Simulation summary

* wurtzite aluminum nitride (space group P63mc), Al-site Zn paired with Al-site Zr (ZnAl–ZrAl), charge +1, spin 1/2, about Cs symmetry, nucleus: N with 3 Al at 1.85 to 1.88 Å and 1 Zn at 1.96 Å, 3.3 Å from the atom with the most spin, mean of 2 alike: PBEsol on HSE06 geometries a_iso(¹⁴N) 1.55 MHz, axial part b of the ¹⁴N hyperfine interaction (A∥ = a_iso + 2b) 3.19 MHz, ¹⁴N NQCC 1.07 MHz, net unpaired spin inside the atomic Voronoi polyhedron 0.063 electrons